Computed values

When CoPt2Ni in Pmm2, #25 is calculated with DFT-PBEsol, the near-Fermi-level density of states (DOS, window half-width ≈ 0.4 eV) is 1.242 states/eV per atom, the degree of spin polarisation around EF is -45.08 % and the maximum atom-resolved spin moment is 1.936 Bohr magnetons.